Simulation summary

crystal  symmetry  functional  result
PaSn4  I4/m  PBEsol with the coupling to phonons  linear specific heat coefficient 16.51 mJ/(mol K²)
BaGeF6  R-3m  DFT-HSE06  computed electronic band gap 8.51 eV